{"formula": "Ge₅C₂F₂", "sg": "P2₁/m, No. 11", "xc": "r²SCAN+rVV10", "formation energy [eV/atom]": -0.65}
{"formula": "Ta₂CuB₂ (tantalum copper boride)", "sg": "C2/m, No. 12", "xc": "r2SCAN meta-GGA", "density [g/cm³]": 13.18, "energy above competing phases [meV/atom]": 34, "cohesive energy [eV/atom]": 7.11, "states at Fermi level [per eV per atom]": 0.22}